DFT results

Crystal  Symmetry  Theory  ΔE_f [eV per atom]
rhombohedral In₂Al₃Sb₄As  R3m  HSE  -0.28